DFT (PBEsol) predicts that a (110)-oriented HfZrBi surface (I4mm, No. 107) (7.9 Å thick layer) has a specific surface energy of 1.33 J/m2. DFT (PBEsol) gives a (001)-oriented BaLa2SnO6 surface (P21/c, No. 14) (13.1 Å thick layer) a specific surface energy of 1.17 J/m2. MACE-MPA-0 (machine-learned potential) predicts that a (100)-oriented ScZr2In3 surface (Cmmm, No. 65) (6.6 Å thick layer) has a specific surface energy of 1.15 J/m2. DFT-LDA gives the (010) surface of SrCuInSe3 (P21/m) (10.1 Å film) (remark: doubtful: it includes the strain energy of another functional's geometry) a specific surface energy of 0.62 J/m2. r²SCAN+rVV10 predicts that a (10-10)-oriented RuIr surface (P-3m1, No. 164) (4.7 Å thick layer) (remark: doubtful: it includes the strain energy of another functional's geometry) has a specific surface energy of 3.13 J/m2. HSE06 hybrid DFT gives a (10-10)-oriented CaZnIn surface (P-62m, No. 189) (6.3 Å thick layer) (remark: doubtful: it includes the strain energy of another functional's geometry) a specific surface energy of 0.84 J/m2. HSE06 hybrid DFT gives a (010)-oriented LaPTe surface (Pnma, No. 62) (8.0 Å thick layer) (remark: doubtful: it includes the strain energy of another functional's geometry) a specific surface energy of 0.70 J/m2. DFT (PBEsol) predicts that the (100) surface of diniobium trioxide (Nb2O3) (C2/c, No. 15) (8.2 Å thick layer) has a specific surface energy of 1.32 J/m2. HSE06 hybrid DFT gives a (101)-oriented Ba3Lu2O6 surface (I4/mmm, No. 139) (12.6 Å thick layer) a specific surface energy of 0.65 J/m2. PET-OMat-S+D3(BJ) (machine-learned potential) predicts that a (110)-oriented Mg2ZnN2 surface (I4/mmm, No. 139) (8.8 Å thick layer) has a specific surface energy of 0.99 J/m2. DFT-LDA gives the (11-20) surface of CrMoCN (P3m1) (7.0 Å film) (remark: doubtful: it includes the strain energy of another functional's geometry) a specific surface energy of 3.39 J/m2. rev-vdW-DF2 gives a (010)-oriented TiRh2 surface (Cmmm, No. 65) (11.8 Å thick layer) (remark: doubtful: it includes the strain energy of another functional's geometry) a specific surface energy of 2.70 J/m2. DFT (PBEsol) predicts that the (010) surface of RbKPt2O4 (Amm2) (9.5 Å film) has a specific surface energy of 0.17 J/m2. DFT (PBEsol) gives a (001)-oriented Pb2CdS3 surface (Cmcm, No. 63) (5.8 Å thick layer) a specific surface energy of 0.18 J/m2. HSE06 hybrid DFT predicts that a (11-20)-oriented CoNiCu2 surface (R-3m, No. 166) (3.7 Å thick layer) (remark: doubtful: it includes the strain energy of another functional's geometry) has a specific surface energy of 1.67 J/m2. EAM (force field) predicts that a (100)-oriented Fe4CoPt3 surface (I4/mmm, No. 139) (3.8 Å thick layer) has a specific surface energy of 2.60 J/m2. HSE06 hybrid DFT predicts that a (11-20)-oriented Ni2AuSn4 surface (R-3m, No. 166) (10.5 Å thick layer) (remark: doubtful: it includes the strain energy of another functional's geometry) has a specific surface energy of 0.90 J/m2. PET-MAD-S 1.6 (machine-learned potential) predicts that a (11-20)-oriented HgZn4S2Te3 surface (R3m, No. 160) (4.1 Å thick layer) has a specific surface energy of 0.19 J/m2. PBEsol+D3(BJ) gives a (100)-oriented SrAgGe3 surface (I4mm, No. 107) (6.8 Å thick layer) (remark: doubtful: it includes the strain energy of another functional's geometry) a specific surface energy of 1.03 J/m2. PET-OMat-S+D3(BJ) (machine-learned potential) gives the (001) surface of InGa2AlSe6 (C2/c) (6.5 Å film) a specific surface energy of 0.36 J/m2. vdW-DF2 predicts that the (100) surface of Y2Sc3GaN6 (C2/m) (20.6 Å film) (remark: doubtful: it includes the strain energy of another functional's geometry) has a specific surface energy of 0.84 J/m2. PET-OMat-S+D3(BJ) (machine-learned potential) predicts that the (11-20) surface of hexagonal cesium trichlorovanadate(II) (P63/mmc, No. 194) (10.8 Å thick layer) (remark: not the ground state) has a specific surface energy of 0.28 J/m2. r2SCAN meta-GGA predicts that the (100) surface of GdVO3 (Pnma) (11.2 Å film) (remark: not the ground state; doubtful: it includes the strain energy of another functional's geometry) has a specific surface energy of 1.45 J/m2. r²SCAN+SOC gives a (001)-oriented V2WSi6 surface (C222, No. 21) (12.7 Å thick layer) a specific surface energy of 2.11 J/m2.